TiTeS [No. 156] by the RPA on formation and cohesion (on r2SCAN's orbitals) → RPA cohesive energy 4.28 eV per atom
osbornite (titanium mononitride) by the RPA on formation and cohesion (on r2SCAN's orbitals) → RPA cohesive energy 6.45 eV per atom; vs measured: cohesive energy 6.63 eV per atom (cubic, atomization energy from thermochemical data at 298 K)
WCo2B4 [Immm] by the RPA on formation and cohesion (on r2SCAN's orbitals) → RPA cohesive energy 5.90 eV per atom
TiHfGe4 [No. 38] by the RPA on formation and cohesion (on r2SCAN's orbitals) → RPA cohesive energy 4.81 eV per atom
InCr4S8 [F-43m] by the RPA on formation and cohesion (on r2SCAN's orbitals) → RPA cohesive energy 3.84 eV per atom